First-principles data

Task: estimate the r2SCAN + SOC result for Cu2MgSiTe3S in Cm (remark: The undoped crystal's own electrons and holes change the coefficient by 10 μV/K or more up to 10¹⁸ per cm³ at 900 K, and the second set's often at heavier doping and lower temperature too. Those values hang on the gap, and on giving electrons and holes the same relaxation time. r2SCAN usually makes a gap too narrow. HSE06 gives these bands a gap of 1.62 eV).
Answer: undoped Seebeck coefficient (best conducting, 600 K) -54 μV/K, undoped Seebeck coefficient (best conducting, 900 K) -71 μV/K, undoped Seebeck coefficient (second, 600 K) -241 μV/K, undoped Seebeck coefficient (second, 900 K) -244 μV/K, undoped Seebeck coefficient (third, 600 K) -479 μV/K and undoped Seebeck coefficient (third, 900 K) -94 μV/K

Q: What does r2SCAN + SOC give for β-silicon triboride?
A: The undoped Seebeck coefficient (900 K) is -147 μV/K.

Q: What does r2SCAN + SOC give for Ag2ZnIn2S5 in Cm (remark: The undoped crystal's own electrons and holes change the coefficient by 10 μV/K or more up to 10¹⁸ per cm³ at 600 K and up to 10¹⁹ at 900 K, and the second set's often at heavier doping and lower temperature too. Those values, of which some even have their sign reversed, hang on the gap, and on giving electrons and holes the same relaxation time. r2SCAN usually makes a gap too narrow. HSE06 gives these bands a gap of 1.25 eV)?
A: The undoped Seebeck coefficient (best conducting, 600 K) is -125 μV/K, the undoped Seebeck coefficient (best conducting, 900 K) is -81 μV/K, the undoped Seebeck coefficient (second, 600 K) is -484 μV/K, the undoped Seebeck coefficient (second, 900 K) is -355 μV/K, the undoped Seebeck coefficient (third, 600 K) is -525 μV/K and the undoped Seebeck coefficient (third, 900 K) is -377 μV/K.

Task: estimate the HSE06 + SOC result for intermetallic CaIn2 in No. 194.
Answer: undoped Seebeck coefficient (a, 300 K) -16 μV/K, undoped Seebeck coefficient (a, 600 K) -32 μV/K, undoped Seebeck coefficient (a, 900 K) -44 μV/K, undoped Seebeck coefficient (c, 300 K) 7 μV/K, undoped Seebeck coefficient (c, 600 K) 10 μV/K and undoped Seebeck coefficient (c, 900 K) 12 μV/K